## Pb2B2O5 [P1, triclinic]
r2SCAN results
static dielectric constant κ: 13.5

## Ag3VSe4 [P-43m, cubic]
r2SCAN+rVV10 and r2SCAN results
stiffness matrix element C11: 45.0 GPa
stiffness matrix element C12: 13.7 GPa
stiffness matrix element C44: 4.4 GPa